ωB97M-V with measured sublimation enthalpies predicts that the reaction Pt(MeCp)(CH3)3(g) + 26 O3(g) → Pt(s) + 9 CO2(g) + 26 O2(g) + 8 H2O(g) (remark: this method missed its lab check) has a heat of reaction at 298 K (ΔH) of -107.04 eV.